Calculated properties

BP (F-43m) with a substitutional tin concentration of 2.7×10²¹ cm⁻³ (6.25% of the boron sublattice), non-SOC calculation, ordered array of neutral impurities, host at its undoped r2SCAN lattice constants | TASK on r²SCAN geometries (remark: not checked against measurements) | host-core-aligned shift of the valence band maximum (VBM) with doping: 0.091 eV | valence-band-edge spectral weight after doping: 89 % | Sn character at the top of the valence band: 6.8 % | ΔE_CBM (doped minus undoped, host cores aligned): -0.243 eV | remaining spectral weight at the bottom of the conduction band: 84 % | tin character of the conduction band edge: 10 %
H-covered Ge(111) with one adatom bound to each topmost Ge, etch step (*Ge)GeHF2 → *GeF + GeHF(g) (GeHF leaving), 1.25 nm² supercell | r²SCAN+rVV10 (remark: this method missed its lab check on barriers; the products lie above the transition state; the saddle covers only part of the step) | energy barrier: 1.39 eV | overall activation energy (maximum energy rise from any state to any later state, desorption included): 2.01 eV
fluorinated (001)-oriented m-HfO2 slab with 7.6 bridge-bonded F atoms per nm², C atom (bonded to O and Mo; one of 6 alike) of intact adsorbed Mo(CO)6, 0.95 nm⁻² coverage | HSE06 ΔSCF on r²SCAN+rVV10 geometries (remark: its lab check passed, but had no case like this; one of several forms of this termination; the surface is metastable, as it has a lower form) | C 1s BE (vs. E_vac of the adsorbate-free surface, one-point calibration to experiment): 293.99 eV
tetragonal strontium titanate (I4/mcm), cobalt substitutional on titanium (Co_Ti), net magnetization 1 μB (q = 0), 2 μB (q = -1), metastable geometry for q = -1 | HSE06 hybrid DFT (remark: the spin is unsure; a lower electronic state was found; depends on the cell's size; may include a distortion of the host itself; such barriers missed their lab check, and real ones can be far lower) | classical activation energy for electron capture at charge 0, from the CC diagram: 0.30 eV | Marcus barrier for conduction-band electron capture by the 0 charge state: 0.27 eV | ΔE_b for hole capture, q = -1 (classical, from potential energy curves along the configuration coordinate): 0.00 eV | E_b (Marcus), hole capture, q = -1: 0.00 eV
reaction Ru(CH3)Cp(CO)2* → Ru(cyclo[CCHCHCHCH])(CH3)(CO)2* + H* on Ru(0001) precovered with 7.5 CO per nm², 1.59 nm² surface supercell | r²SCAN+rVV10//rev-vdW-DF2 (remark: the same calculation in rev-vdW-DF2 missed its lab check on clean surfaces' barriers) | E_TS − E_IS, with the adsorbed reactant as initial state: 0.67 eV | apparent activation barrier, referenced to the gas-phase reactant: -2.30 eV | E_TS(covered) − E_TS(clean), both relative to the gas phase: 0.85 eV
non-crystalline In-Zn oxide of metal composition In:Zn = 2:1, In atom (bonded to 6 O at 2.09 to 2.30 Å), pristine, quenched model 6 | HSE06 on r²SCAN geometries (remark: such values missed their lab check, which had only other elements; a learned potential made the glass) | nuclear quadrupole interaction constant C_Q(¹¹⁵In): -144 MHz
OH-terminated bixbyite In2O3(111) with a bridging OH density of 3.4 nm⁻², surface In atom (bonded to 4 O, and to Cl of the adsorbate; 1.6 Å below the adsorbate-free surface's top heavy atom) beside reacted HfCl4 (split into Cl3Hf (on In and O) and Cl (on In)), 0.56 nm⁻² coverage | PBEsol ΔSCF on r²SCAN+rVV10 geometries (remark: its lab check passed, but had no case like this; other products may be lower) | XPS chemical shift of In 3d5/2 from the substrate component: 0.49 eV
α-quartz silica (P3221), complex of the lithium interstitial and a nitrogen substitutional on oxygen (Li_i–N_O), charge -1, spin 1/2, about C1 symmetry, nucleus: Si with 4 O at 1.66 to 1.74 Å, with the most spin | r²SCAN on HSE06 geometries (remark: this charge is never the stable one) | net spin within the atom's Voronoi cell: 0.496 electrons
diamond cubic Si (Fd-3m), Pt on Si's site next to Se on Si's site, charge +1, spin 1/2, about C1 symmetry, nucleus: Si with 1 Pt at 2.32 Å and 3 Si at 2.33 to 2.41 Å, 2.32 Å from the atom with the most spin | PBEsol on HSE06 geometries (remark: sensitive to the k-mesh) | net spin within the atom's Voronoi cell: 0.050 electrons
amorphous InGaZnO4 with 6.9 OH per nm², band of the O-H stretch of OH bonded to Ga (one mode per cell) at the reacting site after the step O-AlCl2* + H2O → O-AlCl(OH)* + HCl (earlier: AlCl3 monomer binds at O-H and loses Cl as HCl), 1.2 nm² cell | r²SCAN+rVV10 (remark: not checked against measurements; one small patch, and a learned potential made the glass; noisy force constants; the product may have lower forms) | surface-normal component of the infrared intensity per cell: 9.4 km/mol
[CuI]3 + SiH4 thermal ALD of Cu on an Cu(111) substrate, doses: 10 Pa for 2 s then 100 Pa for 10 s, with 5 s purges | a mean-field microkinetic model on optB88-vdW//rev-vdW-DF2 (worse than guessing on published processes) (remark: this model missed its lab check; growth may be false or begin too cold, as the functionals may put it too far downhill; unlimited, CVD-like growth from an endless supply of gas) | net Cu growth per cycle at 400 °C: 46 atoms/nm²
HfB2 (P6/mmm), O trapped at a vacancy of B | r2SCAN meta-GGA (remark: not checked against measurements) | log10 of the vacancy concentration per host atom required to trap 50% of the O at 100 °C: -40.5 | log10 of the vacancy concentration per host atom required to trap 50% of the O at 400 °C: -22.8 | log10 of the vacancy concentration per host atom required to trap 50% of the O at 800 °C: -14.7
SiF4/Ta(110), clean surface, coverage 0.81 per nm², reacted: split into SiF3 (on Ta) and F (on Ta), 1 Si-F bond opened | rev-vdW-DF2 (remark: the same calculation in r2SCAN+rVV10 missed its lab check; other products may be lower) | ΔE_ads, reactive, from the gas phase (exothermic < 0): -1.75 eV
AlN(10-10), with one NH2 on each top Al and one H on each top N, band of the antisymmetric N-H stretch of NH2 bonded to Hf (2 modes per cell) at the reacting site before the step N-H* + N-Hf(NH2)3* → (N)2Hf(NH2)2* + NH3 (earlier: HfCl4 binds at N-H and loses Cl as HCl, then NH3 replaces the grafted group's Cl with NH2, releasing HCl (three times)), 0.9 nm² cell | rev-vdW-DF2 | intensity-weighted harmonic frequency ΣI_iω_i/ΣI_i: 3467 cm^-1
O vacancy with 2 N in place of 2 O beside it near the interface of amorphous Al2O3 on amorphous InGa3Zn2O8, 0.3 Å from interface 1 on the amorphous InGa3Zn2O8 side | r2SCAN meta-GGA (remark: one site in one model; includes a wider rearrangement of the stack; a lower structure may be missing; involves a charge at which two N have bonded as N2 or its anion; the defect moves or rebonds away from this site; an unsure charge correction; not checked against measurements) | E_pass (N2 and O2 molecular references, < 0 if exothermic) at E_F = E_midgap of amorphous InGa3Zn2O8: 7.46 eV
the aqueous oxidation of the Ge-Sn bond of Ge(OH)3-SnH3 (a cluster model of GeSn) by peracetic acid, 3 further explicit waters, etchant at 1 mol/L, multistep oxidation | r²SCAN-D4/SMD//B3LYP-D4 (remark: this method missed its lab check) | ΔG‡ at 25 °C (maximum rise in G from the reactants or any prior minimum): 69.1 kJ/mol | decadic logarithm of the Eyring–Polanyi rate per bond in s⁻¹ at 25 °C with etchant at 1 mol dm⁻³: 0.7
H interstitial near the Si3N4–Si(111) interface, 0.8 Å into amorphous Si3N4 from interface 2, bonded to 1 N at charge +1 and to 1 Si at charge -1, E_F at the Si VBM, H2 molecule reference | HISS (remark: one site in one model; the H stays a proton, with its electrons on the stack's own atoms; not checked against measurements) | E^f (q = 0): 0.34 eV
bare Ni(111), ordered monolayer of the thiol C6HF5S (R-SH → RS* + ½ H2, R = pentafluorophenyl) | r²SCAN+rVV10 on rev-vdW-DF2 geometries (remark: not checked against measurements; a small difference, which magnifies errors; at one density or more, a lower structure may have been missed) | reaction energy per additional molecule as coverage goes from 2.75 to 3.21 nm⁻² (negative if favourable): -2.7 eV
tantalum hemicarbide (P-3m1), V_Ta–N complex, V_Ta-trapped N, 5 Ta/1 C coordination, host C relaxed away from lattice sites, V_Ta formation counted, N delivered by NH3 with H2 evolved, pure Ta reference | r²SCAN+rVV10 on rescaled r²SCAN geometries (remark: not checked against measurements) | solution energy E_sol excluding zero-point energy: 3.99 eV | solution energy including r2SCAN zero-point energy: 3.58 eV
reaction Ir(MeCp)(cod)* + O* → Ir(MeCp)* + cyclo[CH(O)CH2CH2CHCHCH2CH2CH]* on Ir(111) precovered with 7.4 O per nm², 1.61 nm² cell, cod: 1,5-cyclooctadiene | harmonic transition-state theory on r²SCAN+rVV10//rev-vdW-DF2 (remark: the same calculation in rev-vdW-DF2 missed its lab check on clean surfaces' barriers; includes a transfer of charge that depends on the cell, and is probably overstated; DFT didn't follow the whole path; may be too fast, as any rise to the separated fragments isn't counted) | log₁₀(k_1/s⁻¹), forward step, per site with θ = 1 for each adsorbed reactant, T = 200 °C: -11.6 | log₁₀(k_1/s⁻¹), forward step, per site with θ = 1 for each adsorbed reactant, T = 300 °C: -7.1 | log₁₀(k_1/s⁻¹), forward step, per site with θ = 1 for each adsorbed reactant, T = 400 °C: -4.0
amorphous In-Ga-Zn oxide (In:Ga:Zn = 5:1:6), O atom (bonded to 1 Ga and 2 Zn; 3.37 Å from the defect) at an O vacancy (charge +2; the missing O was bonded to 1 In and 3 Zn; nearest metals Zn at 2.2 Å, In at 2.3 Å, Zn at 2.3 Å, Zn at 2.9 Å and Zn at 3.7 Å) | r2SCAN meta-GGA (remark: not checked against measurements; a learned potential made the glass; includes a lasting rearrangement of the glass; without the cell's charged background, about 0.2 eV higher per unit of positive charge; with the core hole its sign may differ) | initial-state O 1s binding energy relative to the average for oxygen in the defect-free film: 0.20 eV | change in the atom's initial-state O 1s binding energy on introducing the defect: 0.49 eV
non-crystalline In-Ga oxide of metal composition In:Ga = 3:1, O atom (bonded to 2 In and 1 Ga; to 1 In and 2 Ga without the defect; 2.52 Å from the defect) at interstitial H (charge -1; as H on metal; nearest metals Ga at 1.6 Å, In at 2.3 Å, In at 3.0 Å, Ga at 3.4 Å and In at 3.5 Å) | LAK on r²SCAN geometries (remark: such values missed their lab check; a learned potential made the glass; usually not the lowest form at this charge; includes a lasting rearrangement of the glass) | ¹⁷O quadrupole coupling constant (C_Q): 4.76 MHz
La/Sc co-doped BaTiO3 perovskite (4 La replacing Ba and 4 Sc replacing Ti per 8 f.u.), one SQS, stress-free, space group Cc | HSE06 on r²SCAN+rVV10 geometries (remark: not checked against measurements) | calculated bandgap: 4.2 eV
Ta2N (P-31m), C migration by the interstitial mechanism, at rest C takes a site of N and pushes that atom out, in the fastest direction, within the (001) plane, under 1 bar each of CH4 and H2, as if the solution stayed dilute and no compound formed | RPBE + harmonic transition-state theory on rescaled r²SCAN geometries and vibrations (remark: not checked against measurements; the lowest interstitial has a host atom off its site, which may take a high barrier to reach; in the undisturbed crystal it would dissolve less, bind to vacancies more strongly and perhaps move faster; reaching this path from the most stable site may cost more; beyond the dilute limit, so only a formal value) | log₁₀ of the permeability Φ (atoms m⁻¹ s⁻¹) at 400 °C: -2.5 | log₁₀ of the permeability Φ (atoms m⁻¹ s⁻¹) at 800 °C: 8.7
a-HfO2 on monolayer WSe2, O atom (bonded to 3 Hf at 1.97 to 2.20 Å; 5.0 Å from the defect's centre; 3.3 Å into the amorphous HfO2 from the interface) at a Se vacancy with added 2 F (charge -2; 1.2 Å into the monolayer WSe2 from the interface) in a stack | r²SCAN ΔSCF on HSE06+D3(BJ) geometries (remark: atoms' shifts narrowly missed their lab check; one small model of the interface) | O 1s core-level shift with respect to the mean binding energy in the interior of a-HfO2 without the defect: -0.20 eV
amorphous In-Ga-Zn oxide (In:Ga:Zn = 3:2:1), O atom (neighbours Ga at 1.89 Å (which has 4 O), Zn at 1.93 Å (4 O), In at 2.09 Å (6 O)), defect-free, quenched sample 5, 1 eV broadening, energy scale calibrated to ZnO's measured peak | r²SCAN with a full core hole (remark: not checked against measurements; a learned potential made the glass) | O K-edge XAS peak cross-section (1st of 3 peaks): 1.00 Mb | O K-edge absorption cross section at the 2nd of 3 peaks: 0.80 Mb | O K-edge XAS peak height (absolute cross section, 3rd of 3 peaks): 0.61 Mb
interstitial Cl in a stack of amorphous HfO2 between Ru(0001) electrodes, 1.8 Å from the electrode's outer plane at interface 1, 10.5×10¹³ per cm² | LAK (remark: one site in one model; not checked against measurements) | formation energy with E_F at the electrode Fermi level, relative to Cl2 molecules: -1.28 eV
amorphous CaMgSi2O6, one H2 molecule, at one cell's bottleneck, in a ring of 1 Mg, 4 Si and 5 O atoms, centred 1.88 Å from the nearest atom of the undisturbed glass, closest contact H to Mg 1.98 Å | PBE0-D3(BJ) on r²SCAN+rVV10 geometries (remark: not checked against measurements; a learned potential made the glass; bonds of the glass change; a lower path may be missing) | E_a for permeation (highest transition state on the easiest route through the glass vs. the free gas): 0.90 eV | E_TS − E_min for diffusion (TS: highest point of the easiest path through the glass, min: lowest-energy site): 0.95 eV
C interstitial near the interface of SiO2 on the (0001) and (000-1) faces of 4H-SiC, model 3, 0.6 Å into the amorphous SiO2 from interface 2, the C face, (000-1), of 4H-SiC against SiO2, bonded to 1 C + 1 O at charge +2, bonded to 1 C + 1 H + 2 Si at charge -2 | r2SCAN meta-GGA (remark: one site in one model; shallow levels aren't counted; includes a wider rearrangement of the stack; the defect moves or rebonds away from this site) | stable charge state q at E_F = E_V (4H-SiC): 1 e | q(E_F = E_C), 4H-SiC: -1 e
BiSbTe3 (P2/m), lithium interstitial (Li_i), chemically ordered alloy, elemental reservoirs (Δμ_i = 0 for all species) | HSE06 hybrid DFT (remark: an unsure finite-size correction; a lower state may be missing; not checked against measurements) | defect formation enthalpy with the Fermi energy at midgap: -1.26 eV | thermodynamically stable charge state at E_F = E_VBM + E_g/2: 1 e | energy of formation for net charge +1 with the electron chemical potential at the VBM: -1.58 eV
reaction Sc(MeCp)3(g) + SiH3Cl(g) → ScSi(s) + 3 cyclo[C(CH2)CHCHCHCH](g) + 5/2 H2(g) + HCl(g) | r²SCAN+rVV10//rev-vdW-DF2 (remark: this method missed its lab check, putting depositions too far uphill) | electronic reaction energy ΔE_r: 6.90 eV | reaction Gibbs energy at 200 °C with all gaseous species at partial pressures of 1 bar: 3.43 eV | reaction Gibbs energy at 300 °C with all gaseous species at partial pressures of 1 bar: 2.82 eV | reaction Gibbs energy at 400 °C with all gaseous species at partial pressures of 1 bar: 2.21 eV
the first transition state in the aqueous cleavage of the Si-O bond of Si(OH)F2-OH by HF2⁻ with NH4⁺, 3 further explicit waters, etchant at 1 mol/L, its parts already together, associative path; at this point: Si-F forms and H transfer | ωB97M-V/SMD//B3LYP-D4 | WBI(Si–O_leaving): 0.79 | IAO atomic charge at the Si centre: 2.01 e | IAO charge q(O) of the leaving atom: -0.93 e | Wiberg bond index (WBI) for the incipient Si–F bond: 0.19